First-principles data

[r2SCAN] Cs3Sc8Th3Se16 (R-3m), (0001) surface: γ_surf = 0.29 J m⁻²